Computed values

Crystal, Symmetry, Functional, Remark, Result
Nb2TaSiGe5, C2, r2SCAN meta-GGA, -, "⟨dNN⟩ (Ta site, 10-fold coordination) 2.781 angstrom"
Zn2Co, C2/m, DFT (PBEsol), doubtful: it relaxed to a cell whose proportions differ from the given one's by over 8%, volume 12.1 Å^3/atom